Crystal	Space group	Functional	Remark	Mixing energy relative to Li2MgCoN2 and Li2CdCoN2 in the R3m structure [meV/atom]
CdCo2Li4MgN4	Pm	PBEsol+SOC	not the ground state; doubtful: it includes the strain energy of another functional's geometry	72.75